Computed values

r2SCAN gives Ni6Nb7 (R-3m, no. 166) (-2% axial strain in the [1-100] direction) a lattice parameter c of 26.94 Å, a ρ of 9.030 g cm⁻³, a mean nearest-neighbour distance of 2.544 Å, a shortest Nb–neighbor distance in the first coordination shell of 2.545 Å, a longest Nb–X distance (X = first-shell neighbor) of 3.151 Å and a strain averaged over the two transverse directions of 0.623 %. r2SCAN gives Ga2B2As3Sb (P3m1) (-2% biaxial strain in the (10-10) plane) a lattice parameter c of 12.46 Å, a ρ of 5.602 g cm⁻³, a mean nearest-neighbour distance of 2.213 Å, a shortest Sb–neighbor distance in the first coordination shell of 2.483 Å, a longest Sb–X distance (X = first-shell neighbor) of 2.561 Å and a lattice strain Δd/d_0 of the (10-10) planes of 1.409 %. PBEsol gives NbTiCrN3 (P3m1, no. 156) ((10-10) plane strained biaxially by +0.75%) a lattice parameter c of 7.286 Å, a ρ of 6.835 g cm⁻³, a mean nearest-neighbour distance of 2.086 Å, a shortest N–neighbor distance in the first coordination shell of 2.052 Å, a longest N–X distance (X = first-shell neighbor) of 2.197 Å and a lattice strain Δd/d_0 of the (10-10) planes of -0.564 %. r2SCAN+D3(BJ) gives HfH2Se2 (C2/m, no. 12) (remark: doubtful) a lattice parameter c of 8.637 Å. r2SCAN predicts that CuLi8 (I4/mmm, no. 139) ((100) plane strained biaxially by -2%) (remark: doubtful) has a lattice parameter c of 4.049 Å and a longest Cu–X distance (X = first-shell neighbor) of 2.879 Å. r2SCAN gives L11 PtCu (R-3m) (-0.5% uniaxial strain along [11-20]) a lattice parameter c of 12.82 Å, a ρ of 15.76 g cm⁻³, a mean nearest-neighbour distance of 2.649 Å, a shortest Cu–neighbor distance in the first coordination shell of 2.649 Å, a longest Cu–X distance (X = first-shell neighbor) of 2.717 Å and a strain averaged over the two transverse directions of 0.157 %. Experimentally, unstrained PtCu (L1_1 (rhombohedral, ordered), R-3m) has a = 2.7, c = 12.9 Å. Experimentally, unstrained PtCu (rhombohedral mineral, R-3m) has a density of 15.63 g/cm³ (calculated from X-ray cell). r2SCAN gives GaCu2CoSc4 (R-3m, no. 166) ((10-10) plane strained biaxially by +1.2%) a lattice parameter c of 22.63 Å, a ρ of 5.294 g cm⁻³, a mean nearest-neighbour distance of 2.728 Å, a shortest Ga–neighbor distance in the first coordination shell of 2.844 Å, a longest Ga–X distance (X = first-shell neighbor) of 3.240 Å and a lattice strain Δd/d_0 of the (10-10) planes of -1.000 %. r2SCAN predicts that Zr2PbP (P63/mmc) (-0.5% biaxial strain in the (10-10) plane) has a lattice parameter c of 14.54 Å, a ρ of 8.011 g cm⁻³, a mean nearest-neighbour distance of 2.697 Å, a shortest Pb–neighbor distance in the first coordination shell of 3.100 Å, a longest Pb–X distance (X = first-shell neighbor) of 3.101 Å and a lattice strain Δd/d_0 of the (10-10) planes of 0.768 %. r2SCAN predicts that zinc tantalate (ZnTa2O6) (P42/mnm, no. 136) ((100) plane strained biaxially by +0.5%) has a lattice parameter c of 9.255 Å, a ρ of 8.346 g cm⁻³, a mean nearest-neighbour distance of 1.999 Å, a shortest O–neighbor distance in the first coordination shell of 1.982 Å, a longest O–X distance (X = first-shell neighbor) of 2.138 Å and a lattice strain Δd/d_0 of the (100) planes of -0.613 %. r2SCAN predicts that Fe2NiB (I-4) (+1.5% uniaxial strain along [100]) has a lattice parameter c of 4.223 Å, a ρ of 7.758 g cm⁻³, a mean nearest-neighbour distance of 2.133 Å, a shortest Ni–neighbor distance in the first coordination shell of 2.111 Å, a longest Ni–X distance (X = first-shell neighbor) of 2.730 Å and a strain averaged over the two transverse directions of -0.520 %. HSE06 predicts that akimotoite (MgSiO3) (R-3) (+1.5% biaxial strain in the (11-20) plane) has a lattice parameter c of 13.75 Å, a ρ of 3.737 g cm⁻³, a mean nearest-neighbour distance of 1.815 Å, a shortest Si–neighbor distance in the first coordination shell of 1.760 Å, a longest Si–X distance (X = first-shell neighbor) of 1.835 Å and a lattice strain Δd/d_0 of the (11-20) planes of -0.771 %. In experiments on MgSiO3 (akimotoite (ilmenite type), R-3), a = 4.735, c = 13.576 Å (298 K, after decompression from high-pressure run). In experiments on unstrained MgSiO3 (ilmenite structure, R-3), the density is 3.795 g/cm³ (298 K). HSE06 predicts that Mg5SSeTe3 (R3m, no. 160) (+1.2% axial strain in the [1-100] direction) has a lattice parameter c of 53.75 Å, a ρ of 3.423 g cm⁻³, a mean nearest-neighbour distance of 2.624 Å, a shortest S–neighbor distance in the first coordination shell of 2.440 Å, a longest S–X distance (X = first-shell neighbor) of 2.618 Å and a strain averaged over the two transverse directions of -0.382 %.